Computed values

| compound | space group | case | method | remark | result |
|---|---|---|---|---|---|
| tetragonal Pd3Sc2Mg | P4/mmm | - | MACE-MPA-0 (machine-learned potential) | - | volume 17.5 Å³ per atom |
| cubic CuIrSc2 | Fm-3m | neutral antisite Sc on the Ir sublattice, 32-atom supercell, referenced to the pure elements | PET-OMat-S (machine-learned potential) | - | defect formation energy 3.38 eV |
| SnCu2Br6 | - | neutral antisite Cu on the Sn sublattice in a sheet, 36-atom supercell, referenced to the pure elements | PET-OMat-S+D3(BJ) (machine-learned potential) | - | defect formation energy 2.23 eV |
| cubic AlCoMn2 | F-43m | In-for-Co substitution, substitution level 1/8 | PBEsol | doubtful | net spin moment of the cell 16 μB; largest spin moment on one atom 2.511 μB |
| trigonal GaZnCuY3Mg3 | P3 | neutral Y interstitial, 27-atom supercell, referenced to the pure elements | r2SCAN+D3(BJ)-ATM | - | defect formation energy 3.27 eV |
| monoclinic Fe10Si | C2/m | - | r2SCAN | - | volume 11.5 Å³ per atom |
| 1T-TiS2 | - | As-for-Ti substitution, substitution level 1/9 | SevenNet-l3i5+D3(BJ) (machine-learned potential) | - | substitution energy 4.00 eV |
| trigonal Pt4HfSe10 | P-3m1 | neutral antisite Hf on the Pt sublattice (site 1 of 2), 45 atoms/cell | r2SCAN+D3(BJ)-ATM | - | density of states within about 0.4 eV of the Fermi level 0.153 states/eV per atom |
| orthorhombic NiIr2Ca2 | Immm | - | LDA | - | bulk modulus 121 GPa |
| tetragonal SnSrS2F | P4/nmm | neutral Sr vacancy, 40-atom supercell, referenced to the pure elements | HSE06 | doubtful: it includes the strain energy of another functional's geometry | defect formation energy 8.38 eV |
| tetragonal Co3RhMn4 (100) | I4/mmm | film thickness 4.0 Å | r2SCAN+rVV10 | - | density of states within about 0.2 eV of the Fermi level 0.569 states/eV per atom; spin polarisation near the Fermi level -33.66 %; largest spin moment on one atom 4.177 μB |
| orthorhombic ordered Pt4Zn0.5Cd2.5Al | Amm2 | - | r2SCAN | - | density 14.51 g/cm³; mean distance to the nearest neighbour 2.747 Å; lattice constant a 5.871 Å; lattice constant b 5.872 Å; lattice constant c 14.89 Å; mean distance from Zn to its 12 nearest neighbours 2.857 Å |
| tetragonal Rh9WSc2 | P4/mmm | - | BEEF-vdW | - | density of states within about 0.4 eV of the Fermi level 0.883 states/eV per atom |
| Hf2RhAl3 | R-3m | neutral Al-on-Rh antisite, 24-atom cell | HSE06 | - | density of states within about 0.4 eV of the Fermi level 0.522 states/eV per atom |
| tetragonal Co2SrGeP | I4mm | Pb-for-Ge substitution, substitution level 1/5 | PBEsol+DMFT | - | largest lasting moment of a d shell in the paramagnet 0.151 μB; largest instantaneous moment of a d shell 1.391 μB |
| rhombohedral BiAuPd4Mg2 (11-20) | R-3m | film thickness 11.3 Å | HSE06 | - | calculated band gap 0.00 eV |